compound	system	functional	bond length from Ge to F [Å]	bond length from Ge to hydroxide [Å]	shortest bond length from Ge to water [Å]	longest bond length from Ge to water [Å]
aqueous [GeF(OH)(H2O)2] complex	disphenoidal, singlet	B3LYP-D4/C-PCM with no outer waters	1.852	1.861	2.470	2.491